DFT results

Formula  Symmetry  Case  Functional  Remark  Result
tungsten ditelluride  #194  -  r2SCAN+rVV10  -  layer height h from lowest to highest nucleus 3.60 Å; single-layer strain on separation from the parent crystal 0.0 %; centre-to-centre layer separation in the crystal 7.11 Å; shortest interlayer contact 4.06 Å
4H-SiC  P63mc  Cl on C's site next to a vacancy of C  DFT-r2SCAN  -  E(d = 4.35 Å) − E(nearest pair) for q = +3 (lowest found) 1.35 eV; E(d = 4.36 Å) − E(nearest pair) for q = +3 (lowest found) 1.45 eV
Cs2PtCl4  P4/mmm  (110) surface, ending in half a plane of Cs over Cl  r2SCAN+rVV10  -  surface formation energy 0.29 J m-2
Cs2LiScCl6  #166  H_i  DFT-HSE06  -  trap level E_t − E_v (+/-) 3.90 eV; trap depth E_c − E_t (+/-) 1.52 eV
AgZnPS4  #33  N_S, at (0.11, 0.75, 0.33) on Wyckoff site 4a, growth optimized to form this defect  r2SCAN with HSE06 band edges  further charges may be stable  formation energy (charge +2, Fermi level at VBM) 3.00 eV; formation energy (charge +1, Fermi level at VBM) 2.98 eV; formation energy (charge 0, Fermi level at VBM) 2.75 eV; formation energy (charge -1, Fermi level at VBM) 3.52 eV
Hf0.743Zr0.257S2  #164  random substitutional alloy  r2SCAN+rVV10  -  average nearest-neighbor distance d(Hf–S) 2.54 Å; average nearest-neighbor distance d(Zr–S) 2.56 Å
(010) CsDyZnSe3 surface  #63  terminated by Cs over 2 Se, from the bulk band edges  r2SCAN+rVV10  4f levels left out  electron affinity χ 0.54 eV
rhombohedral germanium telluride  -  Na_Ge, defect formation energy minimized over growth conditions  r2SCAN+rVV10 with HSE06 band edges  -  formation energy (charge 0, Fermi level at VBM) 0.21 eV; formation energy (charge -1, Fermi level at VBM) 0.21 eV
zinc orthostannate  #91  Vac_Zn, 4a (0, 0.22, 0)  DFT-HSE06  -  emission FWHM at 300 K for electron capture in charge state -1 0.65 eV
FrSc(SeO4)2  #147  Cl_O, 2d position (1/3, 2/3, 0.13), host decomposition products as chemical reservoirs  r2SCAN with HSE06 band edges  -  formation energy (charge +1, Fermi level at VBM) -0.65 eV; formation energy (charge 0, Fermi level at VBM) 1.77 eV; formation energy (charge -1, Fermi level at VBM) 4.84 eV
silica  #154  As interstitial migration, α-quartz, charge state +1, unpaired electrons: 2  DFT-r2SCAN  The lowest form's or the saddle's largest moves, in the smaller cell and then in HSE06, add up to over 0.8 Å, so HSE06's value is less sure  migration energy barrier along the [0 0 1] direction 0.21 eV; upper bound on the 3D migration barrier 1.33 eV
(001) BaMg2Sn2 surface  #129  terminated by a half layer of Ba over Sn, 2 Mg, Sn and Ba and, on the other side, terminated by a half layer of Ba over Sn  DFT-r2SCAN  -  average surface formation energy 0.78 J m-2; mean tensile surface stress τ (in-plane average) 0.7 N/m
(201) vanadyl molybdate surface  #85  terminated by O over O (out of VO2), VO (out of VO2) and O  r2SCAN+rVV10  -  V magnetic moment (topmost sites, within atomic spheres) 0.61 μB
(10-1) Ba2YCu5S6 surface  #12  terminated by Cu over 2 S, from the bulk band edges  DFT-r2SCAN  -  ionisation energy 4.86 eV
AgMg2AlTe4  #121  Mg_Ag  r2SCAN+rVV10 with HSE06 band edges  further charges may be stable  no. of unpaired electrons for defect charge +1 0.00; no. of unpaired electrons for defect charge 0 1
CuGaTe1.5Se0.5  I-42d  random alloy  DFT-HSE06  -  energy gap to the conduction band edge at the zone-boundary point k = (0.5, 0.5, 0) 1.66 eV
(001) La2ScCrS6 surface  #14  terminated by a half layer of La2S2 over 2 S, ScCr, 2 S and La2S2, from the bulk band edges  DFT-HSE06  -  ionisation energy 5.27 eV
(110) RbPSe6 surface  #29  terminated by RbSe over 2 Se  r2SCAN+rVV10  -  E − E_VBM of occupied surface states 0.84 eV; unoccupied surface-state position below the conduction band edge 0.45 eV; isotropic part of the surface stress tensor (positive for tension) 0.1 N/m
(201) Sr2MnTe2F2 surface  #115  terminated by Mn over Te, Sr, a half layer of F and Te, from the bulk band edges  DFT-r2SCAN  -  ionisation energy 4.17 eV
(10-11) Ba3Sc2WO9 surface  #164  terminated by a half layer of BaO over ScO2  DFT-r2SCAN  -  surface formation energy 1.34 J m-2
(11-20) SrCo2Al9 surface  #191  terminated by a half layer of Al over 2 Al and SrCo2Al3  DFT-r2SCAN  -  vacuum work function 4.06 eV
Ge4Se9  #29  P_Se, 4a (0.18, 0.54, 0.81)  r2SCAN+rVV10 with HSE06 band edges  -  emission FWHM at 300 K for electron capture in charge state 0 0.42 eV
Na2TeCl6  #148  -  r2SCAN+rVV10  -  ΔE_f -1.39 eV/atom
Cu2ZnIn2S5  #8  Sn_In, at (0.6, 0, 0.6) on Wyckoff site 2a, growth optimized to form this defect  r2SCAN with HSE06 band edges  -  formation energy (E_F = E_g/2) 0.33 eV